Calculated properties

trigonal Mg2Mn(CN2)3 (P-3m1), temperature: 300 | r2SCAN meta-GGA | share of the heat-carrying phonons' scattering that is by four-phonon collisions at 300 K by the Boltzmann equation in r2SCAN: 23.0 % | free path beyond which half of the heat is carried at 300 K by the Boltzmann equation in r2SCAN: 16.4 nm
hexagonal Zr2NbC3 (P63/mmc) | DFT (PBEsol) | shear modulus: 158 GPa | Young's modulus: 396 GPa